Calculated properties

r2SCAN run on Co3FeY2 (R-3m) finished: site magnetic moment (max.) = 2.67 Bohr magnetons, saturation magnetization = 0.62 T, magnitude of the spin polarization at the Fermi level = 55 %, energy of the lowest non-ferromagnetic order relative to the ferromagnetic state = 105 meV per magnetic atom
r2SCAN+rVV10 run on FeO3V (Pnma) finished: site magnetic moment (max.) = 3.46 Bohr magnetons, saturation magnetization = 0.69 T, magnitude of the spin polarization at the Fermi level = 100 %, energy of the lowest non-ferromagnetic order relative to the ferromagnetic state = -46 meV per magnetic atom; vs expt.: FeO3V (phase not stated): saturation moment per atom = 0.03 μB (4.2 K, at 11 kG, weak net moment, vibrating coil magnetometer)